First-principles data

- cubic W-In compound W₃₁In (Fm3̄m, #225): r2SCAN meta-GGA heat of formation 0.06 eV atom⁻¹
- tetragonal PtVO₄ (platinum vanadium oxide) (I4₁md, #109): r2SCAN meta-GGA heat of formation -1.65 eV atom⁻¹
- orthorhombic SrGeSe₂ (Pmc2₁, #26): r²SCAN+rVV10 heat of formation -1.29 eV atom⁻¹
- In5SnSb3Te (P1): HSE06+D3 heat of formation -0.12 eV atom⁻¹
- rhombohedral Mg₃IrO₆ (magnesium iridium oxide) (R3̄, #148): r2SCAN meta-GGA heat of formation -2.07 eV atom⁻¹
- monoclinic Rb₃BAs₂ (C2/c, #15): r2SCAN meta-GGA heat of formation -0.50 eV atom⁻¹
- V₂GeC MAX phase: r2SCAN meta-GGA heat of formation -0.54 eV atom⁻¹
- orthorhombic Th₂Ir₅B₄ (thorium iridium boride) (Fmmm, #69): r2SCAN meta-GGA heat of formation -0.76 eV atom⁻¹